DFT results

* interstitial-type H defect near the boundary of non-crystalline HfO2 on non-crystalline Al2O3, 2.3 Å into the amorphous HfO2 from interface 2, bonded to 1 O at charge +1, bonded to 2 Hf at charge -1: r2SCAN (remark: one site in one model; a metastable level in HSE06; the H stays a proton, with its electrons on the stack's own atoms; its depth differs with its charge; the same calculation in HSE06 missed its lab check) transition level above valence band of amorphous HfO2 (0/-1) 1.69 eV
* interstitial-type H defect near the boundary of non-crystalline HfO2 on non-crystalline SiO2, 5.5 Å into the amorphous HfO2 from interface 2, bonded to 1 O at charge +2, bonded to 3 Hf at charge -1: TASK (remark: one site in one model; one charge is only metastable; a charge may be bound only by the small cell; the same calculation in HSE06 missed its lab check) transition level above valence band of amorphous HfO2 (+2/+1) -1.15 eV